First-principles data

Within r²SCAN on HSE06 geometries, a gallium-site vacancy complexed with a nitrogen-site vacancy in alpha-gallium nitride (charge +3, spin 3/2, about Cs symmetry, nucleus: Ga with 4 N at 1.94 to 1.95 Å, 3.51 Å from the atom with the most spin, mean of 2 alike) (remark: a state with opposed spins is lower; the ground state is unsure; the isotropic part lacks core polarization; in a test radical the isotropic part was over 25% off the all-electron value) is found to have an A_iso(⁶⁹Ga) of -4.08 MHz and an anisotropic part (A∥ − a_iso)/2 of the ⁶⁹Ga hyperfine interaction of 0.22 MHz.
Within DD-PBE0 on HSE06 geometries, aluminum replacing gallium complexed with the oxygen self-interstitial in β-gallium(III) oxide (charge -1, spin 1/2, on the Ga site with 6 O at a mean 2.00 Å, about C1 symmetry, nucleus: Ga with 5 O at 1.87 to 2.00 Å, 2.0 Å from the atom with the most spin) (remark: this charge is never the stable one; the isotropic part lacks core polarization) is found to have an A_iso(⁶⁹Ga) of -80.5 MHz and an anisotropic part (A∥ − a_iso)/2 of the ⁶⁹Ga hyperfine interaction of -1.45 MHz.